Computed values

We ran GGA-PBEsol on monoclinic Ge3 Sc1 Si3 Y1 (C2/m) and found that its formation energy per atom is -0.45 eV atom⁻¹. We ran GGA-PBEsol on hexagonal Al3 Pd2 Pt1 Zr3 (P-62m) and found that its formation energy per atom is -0.86 eV atom⁻¹. When NbIrIn (P-62m) is calculated with MS1 (remark: doubtful: it includes the strain energy of another functional's geometry), the formation energy per atom is -0.31 eV atom⁻¹. Experiment gives Cs1 H2 N1 (tetragonal, P4/nmm) a formation enthalpy of -119 kJ/mol, or -0.308 eV/atom. We ran HSE on monoclinic Cs1 H2 N1 (P2_1/m) and found that its formation energy per atom is -0.36 eV atom⁻¹.